Computed values

dielectric-dependent hybrid r²SCAN predicts that AgI (space group F-43m) has a theoretical bandgap including spin-orbit coupling of 2.99 eV. In experiments on it, the band gap is 2.8 eV (zincblende).

hybrid DFT (HSE06) predicts that InGaSb2 (space group P-4m2) has a theoretical bandgap including spin-orbit coupling of 0.12 eV. Experimentally, Ga0.5In0.5Sb (alloy, F-43m) has a band gap of 0.43 eV.

r²SCAN+rVV10 predicts that CdGeAs2 (space group I-42d) has a theoretical bandgap including spin-orbit coupling of 0.10 eV. In the lab, it shows a band gap of 0.54 eV (chalcopyrite).

hybrid DFT (HSE06) gives CuInTe2 (space group I-42d) a theoretical bandgap including spin-orbit coupling of 0.84 eV. In experiments on it, the band gap is 0.96 eV (approximate).